Computed values

Within DFT-r2SCAN, a defect pair of a Zr-for-Ga substitution and a Ca-for-Ga substitution in beta-gallium(III) oxide (C2/m) (charge state 0, at the Ga site coordinated by 6 O at 1.94–2.07 Å) (remark: such values missed their lab check, which had only other elements) is found to have an initial-state Ga 2p binding-energy shift from the perfect crystal (one atom 4.1 Å from the defect's centre) of -0.14 eV, an initial-state Ga 2p binding-energy shift from the perfect crystal (one atom 4.2 Å from the defect's centre) of 0.10 eV, an initial-state Ga 2p binding-energy shift from the perfect crystal (one atom 4.6 Å from the defect's centre) of -0.23 eV and an initial-state Ga 2p binding-energy shift from the perfect crystal (one atom 4.7 Å from the defect's centre) of 0.15 eV.

Within DFT-r2SCAN, a defect pair of a Li-for-Ga substitution and a F-for-N substitution in wurtzite gallium nitride (P63mc) (defect charge of 0) (remark: such values missed their lab check, which had only other elements) is found to have an initial-state Ga 2p binding-energy shift from the perfect crystal (one atom 2.6 Å from the defect's centre) of 0.86 eV, an initial-state Ga 2p binding-energy shift from the perfect crystal (mean over 2 atoms 2.7 Å from the defect's centre) of 0.86 eV, an initial-state Ga 2p binding-energy shift from the perfect crystal (mean over 2 atoms 3.8 Å from the defect's centre) of -0.37 eV and an initial-state Ga 2p binding-energy shift from the perfect crystal (mean over 2 atoms 4.0 Å from the defect's centre) of -0.39 eV.